| crystal | space group | case | measured | method | remark | result |
|---|---|---|---|---|---|---|
| Ca4PbTe5 | I4/mmm | - | - | GGA-PBEsol | - | harmonic mean of the directional hole effective masses 0.162 m0; Hill shear modulus 24.86 GPa; Hill-averaged Young's modulus 62.19 GPa; single-crystal elastic constant C11 73.95 GPa; single-crystal elastic constant C12 38.64 GPa |
| YZnPS | R-3m | two-dimensional crystal, 1 ML | - | rVV10 | - | harmonic mean of the directional hole effective masses 0.211 m0 |
| Fr2Ag4Cu2TeS3 | Cm | - | - | r²SCAN | - | harmonic mean of the directional hole effective masses 0.682 m0; FrAg2CuTe2–FrAg2CuS2 mixing energy (C2/m endmembers as reference) 6.019 meV/atom |
| Rb2InBiBrCl5 | P1 | - | - | GGA-PBEsol | - | harmonic mean of the directional hole effective masses 0.281 m0; Rb2InBiCl6–Rb2InBiBr6 mixing energy (R3 endmembers as reference) -0.286 meV/atom |
| GaB5N6 | P-62m | - | - | LAK | doubtful | harmonic mean of the directional hole effective masses 0.991 m0 |
| InGa3V4O16 | C2 | - | - | SCAN+rVV10 | doubtful | harmonic mean of the directional hole effective masses 1.228 m0 |
| NaLi2Nb3Rh3In3 | Imm2 | - | - | r²SCAN | doubtful | harmonic mean of the directional hole effective masses 0.330 m0 |
| 2H-WS2 | - | two-dimensional crystal, 4-layer-thick film | - | r²SCAN+rVV10 | - | harmonic mean of the directional hole effective masses 0.671 m0 |
| Sr6TiMnSn2O14 | Amm2 | - | - | GGA-PBEsol | doubtful | harmonic mean of the directional hole effective masses 3.105 m0 |
| Na3LiH12Si8O24 | P1 | - | - | GGA-PBEsol | doubtful: the cell isn't fully relaxed | harmonic mean of the directional hole effective masses 7.330 m0; Hill shear modulus 27.84 GPa; Hill-averaged Young's modulus 68.83 GPa; highest phonon frequency at q = 0 for the cell used in the calculation 3485 cm^-1; NaH3Si2O6–LiH3Si2O6 mixing energy (Fdd2 endmembers as reference) 0.261 meV/atom; Hill-averaged Poisson ratio 0.236 |
| K2CdCl4 | C2/m | - | - | r²SCAN+D3(BJ) | doubtful: it relaxed to a cell whose proportions differ from the given one's by over 8% | harmonic mean of the directional hole effective masses 1.401 m0 |
| ScIn2CrO6 | R3 | - | - | GGA-PBEsol | doubtful | harmonic mean of the directional hole effective masses 3.866 m0 |
| LaCrF6 | Fm-3m | - | - | PBEsol+U | doubtful | harmonic mean of the directional hole effective masses 6.071 m0 |
| Hf2ZrS4Se2 | Cm | two-dimensional crystal, 1 ML | - | MGGAC | - | harmonic mean of the directional hole effective masses 0.267 m0 |
| TaMoReSe6 | Cm | - | - | r²SCAN+rVV10 | - | harmonic mean of the directional hole effective masses 1.187 m0 |
| Al2Ga2PAs2Sb | P1 | - | - | mTASK | - | harmonic mean of the directional hole effective masses 0.238 m0 |
| Ba2CdP2 | Ibam | - | - | r²SCAN | doubtful | harmonic mean of the directional hole effective masses 0.587 m0 |
| Ga3TeSeS | Cm | - | - | rVV10 | - | harmonic mean of the directional hole effective masses 0.172 m0; Hill shear modulus 15.98 GPa; Hill-averaged Young's modulus 40.50 GPa; Hill-averaged Poisson ratio 0.267 |
| Mg2VI6 | C2/m | sheet, 2 layers | - | EV93 | doubtful | harmonic mean of the directional hole effective masses 3.464 m0 |
| BiSb3S2Se4 | Pm | - | - | HSE06+D3(BJ) | doubtful: the gap is so narrow that the bands may be inverted | harmonic mean of the directional hole effective masses 0.102 m0 |
| Cu4C4N4SeS3 | R3m | - | - | GGA-PBEsol | - | harmonic mean of the directional hole effective masses 0.590 m0; CuCNS–CuCNSe mixing energy (R3m endmembers as reference) 1.160 meV/atom |
| HfNiSi | R-3m | - | - | r²SCAN+rVV10 | doubtful: the gap is so narrow that the bands may be inverted | harmonic mean of the directional hole effective masses 0.995 m0 |
| zinc-blende CdTe | F-43m | - | hole mass 0.72 m_e | BLYP | - | harmonic mean of the directional hole effective masses 0.095 m0; highest phonon frequency at q = 0 for the cell used in the calculation 125.2 cm^-1 |
| CsBaIrH6 | F-43m | - | - | HSE06 | doubtful | harmonic mean of the directional hole effective masses 8.893 m0 |
| MgI2 | P3m1 | two-dimensional crystal, 2-layer-thick film | - | r²SCAN+D3(BJ)+SOC | - | harmonic mean of the directional hole effective masses 0.460 m0 |
| Na4MgZnCl4Br4 | Immm | - | - | r²SCAN | doubtful | harmonic mean of the directional hole effective masses 1.312 m0 |
| HfSiO4 | I41md | - | - | r²SCAN+rVV10 | - | harmonic mean of the directional hole effective masses 1.720 m0 |
| K2HfH6 | P-62m | - | - | optB86b-vdW | - | harmonic mean of the directional hole effective masses 2.580 m0 |
| BeZnCd4Te6 | Cm | - | - | GLLB-SC | - | harmonic mean of the directional hole effective masses 0.278 m0 |
| In2Po5 | C2/m | sheet, 1 layer | - | LDA | - | harmonic mean of the directional hole effective masses 0.941 m0 |
| Ba2MgF6 | P-3m1 | - | - | r²SCAN+SOC | - | harmonic mean of the directional hole effective masses 1.764 m0 |
| GaAl3P2Sb2 | Cm | - | - | TM | - | harmonic mean of the directional hole effective masses 0.211 m0 |